Calculated properties

DFT (r2SCAN) predicts that A15 AuTi<sub>3</sub> has a Ti-site V<sub>zz</sub> of 3.17 ×10²¹ V/m², a quadrupole asymmetry parameter for titanium of 0.04, a Ti quadrupolar coupling constant C<sub>Q</sub> (absolute value) of 18.9 MHz and a highest nuclear quadrupole resonance frequency of titanium of 4.06 MHz.
DFT (r2SCAN) predicts that Y<sub>2</sub>NiIrGa<sub>4</sub> intermetallic [Amm2, #38] has an ε<sub>2</sub> at 0.5 eV excluding the intraband (Drude) term of 58, an ε<sub>2</sub> at 0.75 eV excluding the intraband (Drude) term of 29, an ε<sub>2</sub> at 1 eV excluding the intraband (Drude) term of 25, an ε<sub>2</sub> at 1.25 eV excluding the intraband (Drude) term of 21, an ε<sub>2</sub> at 1.5 eV excluding the intraband (Drude) term of 24 and an ε<sub>2</sub> at 2 eV excluding the intraband (Drude) term of 21.
DFT (r2SCAN) predicts that Sr<sub>2</sub>Ag<sub>5</sub>Ga<sub>5</sub> intermetallic [Pmmm, #47] has a volume-normalised absorption cross-section of a small spherical particle in water over 400–700 nm of 20 μm²/μm³ and a volume-normalised absorption cross-section of a small spherical particle in water over 700–1350 nm of 4.7 μm²/μm³.
DFT (r2SCAN) gives AgPd<sub>4</sub>O<sub>8</sub> (silver palladium oxide) [R-3m, #166] a ρλ along the worst axis of 82.1 ×10⁻¹⁶ Ω m² and a transport spin polarisation of 99 %.
DFT (r2SCAN) gives Cu<sub>4</sub>Ca<sub>2</sub>GeSb<sub>3</sub> [P-4m2, #115] an ε<sub>2</sub> at 3 eV excluding the intraband (Drude) term of 17 and an ε<sub>2</sub> at 5 eV excluding the intraband (Drude) term of 6.6.
DFT (r2SCAN) predicts that RaTiO<sub>3</sub> (radium titanium oxide) [Pm-3m, #221] has a density-of-states mass of conduction electrons of 3.2 m_e, a conduction-band effective DOS at 300 K of 1.4e+20 cm⁻³, a CB1–CB2 separation of 0.00 eV, a hole effective mass m<sub>h</sub>* of 1.3 m_e, a valence band DOS mass of 2.4 m_e and a valence band effective density of states N<sub>v</sub> at 300 K of 9.5e+19 cm⁻³.
r2SCAN+U+rVV10 predicts that NiH<sub>10</sub>P<sub>4</sub>O<sub>16</sub> [P-1, #2] has a net magnetization of 0.081 T.
hybrid DFT (HSE06) gives Y<sub>2</sub>CaSi<sub>3</sub>O<sub>10</sub> [P-1, #2] a theoretical VBM–CBM gap of 6.82 eV.